[GGA-PBEsol] tetragonal O4PY, neutral V(P), 36-site supercell: net spin magnetic moment per cell = 5 μB, largest atomic spin magnetic moment = 1.198 μB
[GGA-PBEsol] Mg2AsI (P3m1), neutral Mg vacancy (4-fold site), under -0.75% of biaxial strain in the (0001) plane (on the ordered crystal's own axes), 36-atom cell (remark: doubtful: the moment doesn't fit the electron count, so bands are partly filled on this k-mesh): net spin magnetic moment per cell = 1 μB, largest atomic spin magnetic moment = 0.381 μB
[r²SCAN] L12 Ni3Pd (111) surface, film thickness 6.3 Å: DOS within ~0.2 eV of EF = 0.925 states/eV per atom, spin polarisation near the Fermi level = -77.10 %, largest atomic spin magnetic moment = 1.022 μB
[GGA-PBE] GeN4Si2 (010) surface (P2_1/m), film thickness 4.4 Å: E_vac − E_CBM = 5.10 eV
[WC] ordered GeS0.5Te0.5 (010) surface (Cm), film thickness 4.0 Å (remark: doubtful: it includes the strain energy of another functional's geometry): γ_surf = 0.30 J/m^2
[LDA] In2GaSb3 (Imm2), (010) surface, 20.3 Å film: ionisation energy = 4.62 eV
[HSEsol] 1T-Se2Sn (P-3m1), two-dimensional crystal, number of layers: 2: E_vac − E_CBM = 5.25 eV; vs experimental value: Se2Sn (P-3m1): electron affinity = 5.18 eV (n-type)
[GGA-PBE] Al2PAs (R3m), (11-20) surface, 9.9 Å film: γ_surf = 0.78 J/m^2
[GGA-PBEsol] ordered Hf0.5Ti0.5O2 (100) surface (C2), film thickness 7.3 Å: γ_surf = 1.03 J/m^2
[GGA-PBEsol] MoSi2, (001)-oriented slab, roughly 8 angstroms thick: DOS within ~0.2 eV of EF = 0.487 states/eV per atom
[GGA-PBE] A15 SbTi3, Pb(Sb), 1 in every 8 substituted: substitutional energy = 1.20 eV
[r²SCAN] ordered Sn0.5Ge0.5Se (110) surface (Cmc2_1), film thickness 4.2 Å: theoretical smallest direct gap = 1.464 eV
[PBE+D3(BJ)] ordered W0.5Mo0.5S1.5Se0.5 (Cm), two-dimensional crystal, number of layers: 3: cleaving energy = 0.59 J/m^2
[SCAN] Al2As3Ga4P2Sb (Cm) (remark: doubtful: it includes the strain energy of another functional's geometry): mixing enthalpy with respect to Cm Ga6P2As3Sb and Cm Al6P2As3Sb = 5.440 meV per atom
[GGA-PBEsol] RuO2 (P42/mnm), neutral Ru vacancy, 24-atom cell: DOS within ~0.4 eV of EF = 0.537 states/eV per atom
[GGA-PBE] AsTa (100) surface (I4_1md), film thickness 8.6 Å: workfunction = 4.75 eV